Within DFT-PBEsol, the IrBaP (001) surface (space group Cmce, no. 64) (11.5 Å film) is found to have a surface energy σ of 1.51 J m⁻².
Within PET-OMat-S (machine-learned potential), a neutral Rh_Ni center in Ga₂NiRhLa (space group P4/nmm, no. 129) (30-atom cell, from the pure elements) is found to have a formation enthalpy of -0.53 eV.
The (11-20) surface of MgPt2Ga (space group P63/mmc) (10.6 Å film) was studied in DFT-PBEsol (remark: doubtful), where its DOS within ~0.2 eV of EF equals 0.450 states/eV per atom.
Within DFT-PBEsol, BaSrGe2 (space group Pmc21) is found to have a volume of 29.6 A^3/atom.